Q: What does r2SCAN+rVV10 give for (N2H6)(C2O2N8) [P-1]?
A: The density-of-states mass of conduction electrons is 8.0 mₑ, the effective density of states in the conduction band at 300 K is 5.6e+20 per cm³, the spacing of the two lowest CBs is 0.58 eV, the effective hole mass is 4.4 mₑ, the density of states effective mass of holes is 7.0 mₑ and the valence-band effective DOS at 300 K is 4.6e+20 per cm³.

Q: What does r2SCAN+rVV10 give for C14H21BrO3 [P21]?
A: The density-of-states mass of conduction electrons is 2.5 mₑ, the effective density of states in the conduction band at 300 K is 9.9e+19 per cm³, the spacing of the two lowest CBs is 0.32 eV, the effective hole mass is 7.3 mₑ, the density of states effective mass of holes is 5.4 mₑ and the valence-band effective DOS at 300 K is 3.1e+20 per cm³.

Task: estimate the r2SCAN+rVV10 result for C4H10NO5P [P-1].
Answer: density-of-states mass of conduction electrons 14 mₑ, effective density of states in the conduction band at 300 K 1.4e+21 per cm³, spacing of the two lowest CBs 0.01 eV, effective hole mass 26 mₑ, density of states effective mass of holes 18 mₑ and valence-band effective DOS at 300 K 1.9e+21 per cm³

Task: estimate the r²SCAN result for strontium peroxide (SrO2) [P42/mnm].
Answer: density-of-states mass of conduction electrons 11 mₑ, effective density of states in the conduction band at 300 K 9.4e+20 per cm³, spacing of the two lowest CBs 0.00 eV, effective hole mass 2.7 mₑ, density of states effective mass of holes 10 mₑ and valence-band effective DOS at 300 K 8.1e+20 per cm³

Q: What does r2SCAN+rVV10 give for C13H17BrO3 [P21]?
A: The density-of-states mass of conduction electrons is 8.4 mₑ, the effective density of states in the conduction band at 300 K is 6.1e+20 per cm³, the spacing of the two lowest CBs is 0.00 eV, the effective hole mass is 4.2 mₑ, the density of states effective mass of holes is 3.3 mₑ and the valence-band effective DOS at 300 K is 1.5e+20 per cm³.

Q: What does r²SCAN give for Li2TlCuCl4 [Cmcm]?
A: The density-of-states mass of conduction electrons is 2.0 mₑ, the effective density of states in the conduction band at 300 K is 7e+19 per cm³, the spacing of the two lowest CBs is 0.06 eV, the effective hole mass is 1.5 mₑ, the density of states effective mass of holes is 1.5 mₑ and the valence-band effective DOS at 300 K is 4.7e+19 per cm³.

Task: estimate the r2SCAN+rVV10 result for C9H8BrIOSe [P21].
Answer: density-of-states mass of conduction electrons 4.4 mₑ, effective density of states in the conduction band at 300 K 2.3e+20 per cm³, spacing of the two lowest CBs 0.00 eV, effective hole mass 4.1 mₑ, density of states effective mass of holes 3.8 mₑ and valence-band effective DOS at 300 K 1.9e+20 per cm³

Q: What does r²SCAN give for K2CrO4 [Pnma]?
A: The density-of-states mass of conduction electrons is 8.0 mₑ, the effective density of states in the conduction band at 300 K is 5.7e+20 per cm³, the spacing of the two lowest CBs is 0.00 eV, the effective hole mass is 6.0 mₑ, the density of states effective mass of holes is 6.4 mₑ and the valence-band effective DOS at 300 K is 4.1e+20 per cm³.

Task: estimate the r²SCAN result for Li2CoCrS4 [C2/m].
Answer: density-of-states mass of conduction electrons 2.2 mₑ, effective density of states in the conduction band at 300 K 8e+19 per cm³, ΔE to next CB (same spin) 0.00 eV, effective hole mass 3.1 mₑ, density of states effective mass of holes 7.8 mₑ and valence-band effective DOS at 300 K 5.4e+20 per cm³

Q: What does r²SCAN give for K3SmF6 [P21/c]?
A: The density-of-states mass of conduction electrons is 0.58 mₑ, the effective density of states in the conduction band at 300 K is 1.1e+19 per cm³, the spacing of the two lowest CBs is 1.47 eV, the effective hole mass is 34 mₑ, the density of states effective mass of holes is 29 mₑ and the valence-band effective DOS at 300 K is 3.8e+21 per cm³.

Q: What does r²SCAN give for CaMgPuO6 [P-31c]?
A: The density-of-states mass of conduction electrons is 25 mₑ, the effective density of states in the conduction band at 300 K is 3.2e+21 per cm³, the spacing of the two lowest CBs is 0.00 eV, the effective hole mass is 4.6 mₑ, the density of states effective mass of holes is 4.5 mₑ and the valence-band effective DOS at 300 K is 2.4e+20 per cm³.

Q: What does r²SCAN give for Cs3Sr2PaO6 [C2/m]?
A: The density-of-states mass of conduction electrons is 1.6 mₑ, the effective density of states in the conduction band at 300 K is 5.2e+19 per cm³, the spacing of the two lowest CBs is 0.40 eV, the effective hole mass is 3.0 mₑ, the density of states effective mass of holes is 8.2 mₑ and the valence-band effective DOS at 300 K is 5.9e+20 per cm³.

Task: estimate the r2SCAN+rVV10 result for PtS2Cl6 [P-1].
Answer: density-of-states mass of conduction electrons 2.0 mₑ, effective density of states in the conduction band at 300 K 6.8e+19 per cm³, spacing of the two lowest CBs 0.22 eV, effective hole mass 2.8 mₑ, density of states effective mass of holes 8.2 mₑ and valence-band effective DOS at 300 K 5.9e+20 per cm³

Q: What does r2SCAN+U give for Fr3TiF6 [Immm]?
A: The density-of-states mass of conduction electrons is 0.50 mₑ, the effective density of states in the conduction band at 300 K is 8.8e+18 per cm³, the ΔE to next CB (same spin) is 0.09 eV, the opposite-spin CB edge relative to the overall CB minimum is 0.04 eV, the density of states effective mass of holes is 16 mₑ and the valence-band effective DOS at 300 K is 1.6e+21 per cm³.

Q: What does r²SCAN give for HfP2S6 [P42/m]?
A: The density-of-states mass of conduction electrons is 0.85 mₑ, the effective density of states in the conduction band at 300 K is 2e+19 per cm³, the spacing of the two lowest CBs is 0.56 eV, the effective hole mass is 0.93 mₑ, the density of states effective mass of holes is 3.2 mₑ and the valence-band effective DOS at 300 K is 1.4e+20 per cm³.

Q: What does r2SCAN+U+rVV10 give for RbWBr6 [C2/c]?
A: The density-of-states mass of conduction electrons is 2.5 mₑ, the effective density of states in the conduction band at 300 K is 9.7e+19 per cm³, the ΔE to next CB (same spin) is 0.00 eV, the opposite-spin CB edge relative to the overall CB minimum is 0.78 eV, the effective hole mass is 2.3 mₑ and the density of states effective mass of holes is 1.6 mₑ.